DFT results

the aqueous conversion of [Ce(H2O)8]³⁺ (square antiprismatic, doublet) to [Ce(H2O)9]³⁺ (tricapped trigonal prismatic, doublet), balanced by liquid water; LC-ωPBE-D3(BJ)/SMD//B3LYP-D4 with no outer waters (remark: not checked against measurements); standard Gibbs free energy change at 25 °C: 4.5 kJ mol⁻¹
the aqueous conversion of [NbF5(H2O)2] (pentagonal bipyramidal, singlet) to [NbF5(H2O)] (octahedral, singlet), balanced by liquid water; LC-ωPBE-D3(BJ)/SMD//B3LYP-D4 with no outer waters (remark: not checked against measurements); standard Gibbs free energy change at 25 °C: -14.3 kJ mol⁻¹
aqueous conversion of [PbF2(H2O)] (distorted trigonal pyramidal, singlet) to [PbF2(H2O)2] (seesaw, singlet), balanced by liquid water; ωB97M-V/SMD//B3LYP-D4 with no outer waters (remark: not checked against measurements); standard Gibbs free energy change at 25 °C: 8.6 kJ mol⁻¹
aqueous conversion of [Mn(C2H3N3)(H2O)5]²⁺ (octahedral, sextet, ligand bound by 1 ring N, protonated at ring N) to [Mn(C2H3N3)(H2O)4]²⁺ (trigonal bipyramidal, sextet, ligand bound by 1 ring N, protonated at ring N), balanced by liquid water; ligand, in any protonation state: 1,2,4-triazole; ωB97M-V/SMD//B3LYP-D4 with no outer waters (remark: not checked against measurements); standard Gibbs free energy change at 25 °C: 17.1 kJ mol⁻¹
aqueous conversion of [Co(C4H4O5)(H2O)3] (octahedral, quartet, ligand bound by 1 alcohol OH and 2 carboxyl O, protonated at coordinated alcohol O) to [Co(C4H4O5)(H2O)5] (octahedral, quartet, ligand bound by 1 carboxyl O, protonated at alcohol O), balanced by liquid water; ligand, in any protonation state: L-malate; ωB97M-V/SMD//B3LYP-D4 with 12 explicit outer waters and a learned potential's vibrations (remark: not checked against measurements; unsure by about 10 kJ/mol); standard Gibbs free energy change at 25 °C: 7.0 kJ mol⁻¹
the aqueous conversion of [Bi(H2O2)(OH)(H2O)4]²⁺ (pentagonal pyramidal, singlet, ligand bound by 1 OH, protonated at O and coordinated O) to [Bi(HO2)(H2O)6]²⁺ (pentagonal bipyramidal, singlet, ligand bound by 1 O, protonated at O), balanced by liquid water; ligand, in any protonation state: peroxide; ωB97M-V/SMD//B3LYP-D4 with 12 explicit outer waters and a learned potential's vibrations (remark: not checked against measurements; unsure by about 10 kJ/mol); standard Gibbs free energy change at 25 °C: 13.0 kJ mol⁻¹
aqueous conversion of [Ru(C5H8NO4)(OH)(H2O)3]⁺ (octahedral, doublet, ligand bound by 1 amine N and 1 carboxyl O, protonated at carboxyl O) to [Ru(C5H7NO4)(H2O)3]⁺ (octahedral, doublet, ligand bound by 1 amine N and 2 carboxyl O), balanced by liquid water; ligand, in any protonation state: L-glutamate; ωB97M-V/SMD//B3LYP-D4 with 12 explicit outer waters and a learned potential's vibrations (remark: not checked against measurements; unsure by about 10 kJ/mol); standard Gibbs free energy change at 25 °C: 7.0 kJ mol⁻¹
aqueous conversion of [Mn(C4H4O6)(H2O)3] (octahedral, sextet, ligand bound by 1 alcohol OH and 2 carboxyl O, protonated at alcohol O and coordinated alcohol O) to [Mn(C4H4O6)(H2O)5] (octahedral, sextet, ligand bound by 1 carboxyl O, protonated at alcohol O ×2), balanced by liquid water; ligand, in any protonation state: L-tartrate; r2SCAN-D4/SMD//B3LYP-D4 with no outer waters (remark: not checked against measurements); standard Gibbs free energy change at 25 °C: 9.0 kJ mol⁻¹
aqueous conversion of [Cu(H3SiO4)(OH)(H2O)3] (square pyramidal, doublet, ligand bound by 1 O, protonated at O ×3) to [Cu(H3SiO4)(OH)(H2O)2] (square planar, doublet, ligand bound by 1 O, protonated at O ×3), balanced by liquid water; ligand, in any protonation state: silicate; LC-ωPBE-D3(BJ)/SMD//B3LYP-D4 with no outer waters (remark: not checked against measurements); standard Gibbs free energy change at 25 °C: -2.7 kJ mol⁻¹
aqueous conversion of [Cu(C2H4NO2)(H2O)3]⁺ (square pyramidal, doublet, ligand bound by 1 O on N and 1 carbonyl O, protonated at amide N) to [Cu(C2H4NO2)(H2O)4]⁺ (octahedral, doublet, ligand bound by 1 O on N and 1 carbonyl O, protonated at amide N), balanced by liquid water; ligand, in any protonation state: acetohydroxamate; LC-ωPBE-D3(BJ)/SMD//B3LYP-D4 with no outer waters (remark: not checked against measurements); standard Gibbs free energy change at 25 °C: 11.2 kJ mol⁻¹
the aqueous conversion of [Hf(C2H2O3)(OH)2(H2O)3] (pentagonal bipyramidal, singlet, ligand bound by 1 alcohol O and 1 carboxyl O) to [Hf(C2H2O3)(OH)2(H2O)2] (octahedral, singlet, ligand bound by 1 alcohol O and 1 carboxyl O), balanced by liquid water; ligand, in any protonation state: glycolate; r2SCAN-D4/SMD//B3LYP-D4 with no outer waters (remark: not checked against measurements); standard Gibbs free energy change at 25 °C: -9.3 kJ mol⁻¹
aqueous conversion of [Ni(SO3)(H2O)5] (octahedral, triplet, ligand bound by 1 O) to [Ni(SO3)(H2O)4] (octahedral, triplet, ligand bound by 2 O), balanced by liquid water; ligand, in any protonation state: sulfite; LC-ωPBE-D3(BJ)/SMD//B3LYP-D4 with no outer waters (remark: not checked against measurements); standard Gibbs free energy change at 25 °C: 3.4 kJ mol⁻¹
the aqueous conversion of [Zr(C10H12N2O8)(H2O)2] (dodecahedral, singlet, ligand bound by 2 amine N and 4 carboxyl O) to [Zr(C10H12N2O8)(H2O)] (pentagonal bipyramidal, singlet, ligand bound by 2 amine N and 4 carboxyl O), balanced by liquid water; ligand, in any protonation state: ethylenediaminetetraacetate; r2SCAN-D4/SMD//B3LYP-D4 with no outer waters (remark: not checked against measurements); standard Gibbs free energy change at 25 °C: 15.0 kJ mol⁻¹
the aqueous conversion of [Ru(OH)3(H2O)3]⁺ (octahedral, triplet) to [Ru(OH)3(H2O)2]⁺ (trigonal bipyramidal, singlet), balanced by liquid water; ωB97M-V/SMD//B3LYP-D4 with 12 explicit outer waters and a learned potential's vibrations (remark: not checked against measurements; unsure by about 10 kJ/mol); standard Gibbs free energy change at 25 °C: 12.0 kJ mol⁻¹
aqueous conversion of [WO2(OH)2(H2O)2] (distorted octahedral, singlet) to [WO2(OH)2] (tetrahedral, singlet), balanced by liquid water; ωB97M-V/SMD//B3LYP-D4 with no outer waters (remark: not checked against measurements); standard Gibbs free energy change at 25 °C: 2.8 kJ mol⁻¹
aqueous conversion of [Mn(C5H7O2)(H2O)4]⁺ (octahedral, sextet, ligand bound by 2 carbonyl O) to [Mn(C5H7O2)(H2O)3]⁺ (trigonal bipyramidal, sextet, ligand bound by 2 carbonyl O), balanced by liquid water; ligand, in any protonation state: acetylacetonate; ωB97M-V/SMD//B3LYP-D4 with no outer waters (remark: not checked against measurements); standard Gibbs free energy change at 25 °C: 11.9 kJ mol⁻¹
the aqueous conversion of [Ru(N2H4)(H2O)5]³⁺ (octahedral, doublet, ligand bound by 1 amine N) to [Ru(N2H5)(OH)(H2O)4]³⁺ (octahedral, doublet, ligand bound by 1 amine N, protonated at amine N), balanced by liquid water; ligand, in any protonation state: hydrazine; LC-ωPBE-D3(BJ)/SMD//B3LYP-D4 with no outer waters (remark: not checked against measurements); standard Gibbs free energy change at 25 °C: -8.8 kJ mol⁻¹
aqueous conversion of [Ru(OH)4(H2O)2] (octahedral, triplet) to [Ru(OH)4(H2O)2] (octahedral, singlet); ωB97M-V/SMD//B3LYP-D4 with no outer waters (remark: not checked against measurements); standard Gibbs free energy change at 25 °C: 23.1 kJ mol⁻¹
aqueous conversion of [In(OH)(H2O)5]²⁺ (octahedral, singlet) to [In(OH)(H2O)4]²⁺ (trigonal bipyramidal, singlet), balanced by liquid water; r2SCAN-D4/SMD//B3LYP-D4 with no outer waters (remark: not checked against measurements); standard Gibbs free energy change at 25 °C: 30.9 kJ mol⁻¹
aqueous conversion of [Ta(C10H12N2O8)(OH)(H2O)] (square antiprismatic, singlet, ligand bound by 2 amine N and 4 carboxyl O) to [Ta(C10H12N2O8)(OH)] (pentagonal bipyramidal, singlet, ligand bound by 2 amine N and 4 carboxyl O), balanced by liquid water; ligand, in any protonation state: ethylenediaminetetraacetate; PBE0-D3(BJ)/SMD//B3LYP-D4 with no outer waters (remark: not checked against measurements); standard Gibbs free energy change at 25 °C: -20.0 kJ mol⁻¹
the aqueous conversion of [Fe(NH3)6]³⁺ (octahedral, doublet) to [Fe(NH3)6]³⁺ (octahedral, sextet); ωB97M-V/SMD//B3LYP-D4 with 12 explicit outer waters and a learned potential's vibrations (remark: not checked against measurements; unsure by about 10 kJ/mol); standard Gibbs free energy change at 25 °C: 20.0 kJ mol⁻¹
aqueous conversion of [Cu(C7H3NO4)(H2O)2] (square pyramidal, doublet, ligand bound by 2 carboxyl O and 1 ring N) to [Cu(C7H3NO4)(H2O)] (square planar, doublet, ligand bound by 2 carboxyl O and 1 ring N), balanced by liquid water; ligand, in any protonation state: dipicolinate; PBE0-D3(BJ)/SMD//B3LYP-D4 with no outer waters (remark: not checked against measurements); standard Gibbs free energy change at 25 °C: 4.1 kJ mol⁻¹
aqueous conversion of [Ta(C2H3O2)2(OH)3] (distorted pentagonal bipyramidal, singlet, ligand bound by 4 carboxyl O) to [Ta(C2H3O2)(C2H4O2)(OH)4] (octahedral, singlet, ligand bound by 2 carboxyl O, protonated at carboxyl O), balanced by liquid water; ligand, in any protonation state: acetate; ωB97M-V/SMD//B3LYP-D4 with no outer waters (remark: not checked against measurements); standard Gibbs free energy change at 25 °C: 18.4 kJ mol⁻¹
the aqueous conversion of [Au(C2H3N3)(H2O)3]³⁺ (square planar, singlet, ligand bound by 1 ring N, protonated at ring N) to [Au(C2H4N3)(OH)(H2O)2]³⁺ (square planar, singlet, ligand bound by 1 ring N, protonated at ring N ×2), balanced by liquid water; ligand, in any protonation state: 1,2,4-triazole; LC-ωPBE-D3(BJ)/SMD//B3LYP-D4 with no outer waters (remark: not checked against measurements); standard Gibbs free energy change at 25 °C: -8.2 kJ mol⁻¹
the aqueous conversion of [Al(C6H13NO4)(OH)(H2O)4]²⁺ (octahedral, singlet, ligand bound by 1 carboxyl O, protonated at alcohol O ×2 and amine N) to [Al(C6H12NO4)(H2O)3]²⁺ (octahedral, singlet, ligand bound by 1 alcohol OH, 1 amine N and 1 carboxyl O, protonated at alcohol O and coordinated alcohol O), balanced by liquid water; ligand, in any protonation state: bicinate; PBE0-D3(BJ)/SMD//B3LYP-D4 with no outer waters (remark: not checked against measurements); standard Gibbs free energy change at 25 °C: -1.8 kJ mol⁻¹
change from [ZrCl(OH)3(H2O)2] (distorted octahedron, spin multiplicity 1) to [ZrCl(OH)3(H2O)] (trigonal bipyramid, spin multiplicity 1) in aqueous medium, balanced by liquid water; ωB97M-V/SMD//B3LYP-D4 with no outer waters (remark: not checked against measurements); standard Gibbs free energy change at 25 °C: 27.2 kJ mol⁻¹
the aqueous conversion of [TaF(OH)5]⁻ (octahedral, singlet) to [TaOF(OH)3]⁻ (trigonal bipyramidal, singlet), balanced by liquid water; PBE0-D3(BJ)/SMD//B3LYP-D4 with no outer waters (remark: not checked against measurements); standard Gibbs free energy change at 25 °C: -1.6 kJ mol⁻¹
aqueous conversion of [MoO(HO2)(O2)2(H2O)]⁻ (roughly pentagonal bipyramidal, singlet, ligand bound by 5 O, protonated at O) to [MoO(H2O2)(O2)2(OH)]⁻ (pentagonal bipyramidal, singlet, ligand bound by 4 O and 1 OH, protonated at O and coordinated O), balanced by liquid water; ligand, in any protonation state: peroxide; LC-ωPBE-D3(BJ)/SMD//B3LYP-D4 with no outer waters (remark: not checked against measurements); standard Gibbs free energy change at 25 °C: 3.8 kJ mol⁻¹
aqueous conversion of [VO2F2]⁻ (tetrahedral, singlet) to [VO2F2(H2O)2]⁻ (octahedral, singlet), balanced by liquid water; LC-ωPBE-D3(BJ)/SMD//B3LYP-D4 with no outer waters (remark: not checked against measurements); standard Gibbs free energy change at 25 °C: 46.1 kJ mol⁻¹
the aqueous conversion of [Zn(C2H7NO)2(H2O)2]²⁺ (octahedral, singlet, ligand bound by 2 alcohol OH and 2 amine N, protonated at coordinated alcohol O ×2) to [Zn(C2H7NO)2(H2O)3]²⁺ (octahedral, singlet, ligand bound by 1 alcohol OH and 2 amine N, protonated at alcohol O and coordinated alcohol O), balanced by liquid water; ligand, in any protonation state: ethanolamine; ωB97M-V/SMD//B3LYP-D4 with no outer waters (remark: not checked against measurements); standard Gibbs free energy change at 25 °C: 17.3 kJ mol⁻¹
aqueous conversion of [In(NO3)(H2O)5]²⁺ (octahedral, singlet, ligand bound by 1 O) to [In(NO3)(H2O)5]²⁺ (pentagonal bipyramidal, singlet, ligand bound by 2 O), ligand, in any protonation state: nitrate; r2SCAN-D4/SMD//B3LYP-D4 with no outer waters (remark: not checked against measurements); standard Gibbs free energy change at 25 °C: -5.8 kJ mol⁻¹
the aqueous conversion of [Pb(C3H4N2)(H2O)3]²⁺ (distorted seesaw, singlet, ligand bound by 1 ring N, protonated at ring N) to [Pb(C3H4N2)(H2O)2]²⁺ (trigonal pyramidal, singlet, ligand bound by 1 ring N, protonated at ring N), balanced by liquid water; ligand, in any protonation state: imidazole; LC-ωPBE-D3(BJ)/SMD//B3LYP-D4 with no outer waters (remark: not checked against measurements); standard Gibbs free energy change at 25 °C: 1.3 kJ mol⁻¹